{"compound": "Ca3BN3", "space_group": "P4/mmm, tetragonal", "method": "r²SCAN, harmonic", "lowest Γ-point optical phonon frequency (r2SCAN, negative if imaginary) [cm^-1]": 109, "r2SCAN wavenumber of the highest optical mode at Γ excluding the non-analytical term [cm^-1]": 1723, "r2SCAN frequency of the softest cell-doubling mode (imaginary shown as negative) [cm^-1]": 25, "r2SCAN most negative phonon frequency (0 if no imaginary modes) [cm^-1]": 0, "maximum phonon wavenumber at the r2SCAN level [cm^-1]": 1774, "average phonon frequency ⟨ω⟩ calculated with r2SCAN [cm^-1]": 400}
{"compound": "AuSi", "space_group": "Cmcm, orthorhombic", "method": "r2SCAN meta-GGA", "ΔEf [eV per atom]": 0.07}
{"compound": "A15 V3Au", "system": "(2 1 1)-oriented surface", "method": "r2SCAN meta-GGA", "E_vac − EF [eV]": 4.07}
{"compound": "SrGa(BO3)F2", "space_group": "P-62c, hexagonal", "system": "(0001)-oriented surface", "method": "r2SCAN meta-GGA", "surface energy σ [J/m²]": 0.68}